First-principles data

Within r2SCAN+rVV10, monoclinic C₁₂H₁₆CdN₂S₈ in #12 ((010) plane strained biaxially by -0.8%) is found to have a volume of 13.4 Å³ per atom.